DFT results

| Compound | Space group | Case | Functional | Result |
|---|---|---|---|---|
| Zn2RuZr3 | P-3m1, #164 | neutral B_i defect, 36-atom simulation cell | DFT-r2SCAN | calculated energy of the lowest unoccupied state relative to the highest occupied state 0.000 eV |
| ordered BaSn0.5Ge0.5 | Amm2, #38 | (010) surface, t_film = 7.7 Å | r2SCAN+rVV10 | E_vac − E_F 3.26 eV |